Computed values

[the mean of r2SCAN and BEEF-vdW] oxygen on +0.7%-strained Zr_ML/Hf(0001): O adsorption energy from 1/2 to 1 ML = -5.12 eV, energy of swapping the top two layers under oxygen = -0.045 eV/atom
[r2SCAN (VASP, four layers)] O on W/Mo/W(110) (ε = +1%): O adsorption energy from 1/2 to 1 ML = -3.74 eV